DFT results

Q: What does r2SCAN+rVV10 give for the reaction O-H* + SiMe3(NMe2) → O-SiMe3* + HNMe2 (first ligand exchange) on a-HfO2 with 6.7 OH/nm² (slab model with a 1.19 nm² lateral cell) (remark: one patch of a glass that a learned potential made; the saddle covers only part of the step)?
A: The zero-point energy correction to the activation energy from the adsorbed state is 0.03 eV and the change in the transition-state energy on including ZPE, versus separated reactants is 0.05 eV.